Computed values

Ti₃VO₆ in R3, #146, +0.75% uniaxial deformation along [112̄0] by PBEsol → magnetization M 0.10 μ_B/atom
Pt₂GeSi in Pmn2₁, #31 by PET-OMat-S (machine-learned potential) → volume per atom 16.1 Å³ per atom
MgHg₃Te₄ in Cm, #8 by MACE-MPA-0 (machine-learned potential) → volume per atom 36.5 Å³ per atom
BiInS₂Te in Imm2, #44 by PBEsol → calculated lowest direct band-gap energy E_dir 1.278 eV
Mn₂IrPd in C2/m, #12, (001) plane strained biaxially by +2% by PW91 → magnetization M 0.00 μ_B/atom
PdAs2 in I4/mmm, +2.4% biaxial strain in the (001) plane, other dimensions held by PBE+D3(BJ) → average nearest-neighbour interatomic distance 2.721 Å, minimum distance from Pd to its nearest neighbors 2.721 Å, longest Pd–neighbour distance in the first coordination sphere 3.060 Å
LiAg3Cl4 in P-43m by GFN1-xTB (tight binding) → bulk modulus B_0 38 GPa
Ti₂PtNiSi₂ in Pmn2₁, #31, (010) plane strained biaxially by +1.5% by PBEsol → volume per atom 13.9 Å³ per atom
AlB₃N₄ in Pmm2, #25, at a pressure of 6 GPa by HSE06@PBE → calculated E_gap 3.97 eV
HfMnGa₂ in Cmmm, #65 by PET-OMat-S (machine-learned potential) → bulk modulus B_0 93 GPa
Ti₃SiO₈ in P2/m, #10 by PBEsol → volume per atom 9.7 Å³ per atom
Ge₂In₂O₅ in P3̄m1, #164 by LDA → formation energy from the elements -1.32 eV/atom
NiZrF₆ in Fm3̄m, #225 by PBE → isotropic shear modulus μ (Hill approximation) 34.78 GPa, Hill Young's modulus E_H 91.52 GPa, C11 191.9 GPa, C12 28.32 GPa, C44 17.94 GPa, largest on-site spin moment 1.696 μB
Hg2ZnTe3 in I-4m2 by Stillinger-Weber (force field) → isotropic shear modulus μ (Hill approximation) 15.85 GPa, Hill Young's modulus E_H 42.62 GPa, C11 72.33 GPa, C12 29.73 GPa, C13 36.44 GPa, C33 61.07 GPa
TiTaWMo in Cmm2, +1.6% biaxial strain in the (010) plane, other dimensions held by EAM (force field) → strain energy 11.87 meV per atom, ⟨σ_∥⟩ (tension positive) 6.869 GPa
YMg₃Si₂ in P6/mmm, #191 by PBEsol → volume per atom 20.2 Å³ per atom
GeSi₅N₈ in I4̄, #82, at a pressure of 4 GPa by PBEsol → total (electronic + ionic) dielectric constant 9.8
HgMgSe₂ in P3m1, #156 by PBEsol → bulk modulus B_0 49 GPa
Bi2O2Te in R3m by HSE06@PBE → calculated lowest direct band-gap energy E_dir 0.718 eV
Ba₂SbTaO₆ in P4/mmm, #123, at a pressure of 8 GPa by WC (remark: doubtful) → density of states N(E) averaged over approximately E_F ± 0.2 eV 0.128 states/eV per atom
TiSiTaC3 in C222 by PET-OMAD-S (machine-learned potential) → volume per atom 12.4 Å³ per atom
Zr₂S₃Se in P3m1, #156 by PBE+D3(BJ) → m_h* (harmonic average over directions) 0.301 m_0
AgInTe2 in R-3m by r2SCAN → density of states N(E) averaged over approximately E_F ± 0.2 eV 0.467 states/eV per atom, avg. Fermi velocity v_F 5.654 10⁵ m/s, isotropic shear modulus μ (Hill approximation) 20.14 GPa, Hill Young's modulus E_H 53.93 GPa, total-energy difference E − E_I4̄2d 115.0 meV per atom, ν_H 0.339
Al₃In in Pm3̄m, #221, (111) plane strained biaxially by -1.5% by PBE → density of states N(E) averaged over approximately E_F ± 0.2 eV 0.451 states/eV per atom, avg. Fermi velocity v_F 11.98 10⁵ m/s, strain energy 2.504 meV per atom, ⟨σ_∥⟩ (tension positive) -1.614 GPa
MoSb in Pm-3m by vdW-DF-cx → volume per atom 17.9 Å³ per atom
Zn4CrAlO7 in P63/mmc by PBE+U → volume per atom 11.4 Å³ per atom
zinc-blende InP in F-43m, -1% biaxial strain in the (001) plane by PET-OMat-S+D3(BJ) (machine-learned potential) → lowest optical-branch frequency at the BZ center (negative for an imaginary mode) 298.8 cm⁻¹
BiSbSe₂Te, 2D sheet by LDA → formation energy from the elements -0.18 eV/atom
LiVTe₂ in R3̄m, #166 by PBEsol → density of states N(E) averaged over approximately E_F ± 0.2 eV 0.972 states/eV per atom, avg. Fermi velocity v_F 1.124 10⁵ m/s, electron spin polarization in an energy window around E_F 95.54 %, largest on-site spin moment 2.050 μB
GaAlNAs in Pmm2, #25 by PBE+D3(BJ) → density of states N(E) averaged over approximately E_F ± 0.2 eV 0.147 states/eV per atom
Ir by PBE → density of states N(E) averaged over approximately E_F ± 0.2 eV 0.948 states/eV per atom, avg. Fermi velocity v_F 7.665 10⁵ m/s
Sr2TiSnO6 in P4/mmm by HSEsol → calculated E_gap 3.42 eV